Ba3FeUS6 (space group R-3c, No. 167), 300 K
functional: r2SCAN+rVV10
κ_lat (a axis): 1.4 W/m-K
κ_L,b: 1.4 W/m-K
lattice thermal conductivity along the c axis: 1.9 W/m-K

LiRhS2 (space group P-3m1, No. 164), 300 K
functional: r²SCAN
κ_lat (a axis): 15 W/m-K
κ_L,b: 15 W/m-K
lattice thermal conductivity along the c axis: 1.8 W/m-K

Cu2NiMn3O8 (space group R-3m, No. 166), 300 K
functional: r2SCAN+U
κ_lat (a axis): 4.8 W/m-K
κ_L,b: 4.8 W/m-K
lattice thermal conductivity along the c axis: 6.3 W/m-K

TeO2 (space group C2/c, No. 15), 300 K
functional: r2SCAN+rVV10
κ_lat (a axis): 4.9 W/m-K
κ_L,b: 2.5 W/m-K
lattice thermal conductivity along the c axis: 11 W/m-K
observed: TeO2 (paratellurite, P41212): thermal conductivity 3 W/(m K) (in the basal plane), thermal conductivity 3 W/(m K) (single crystal)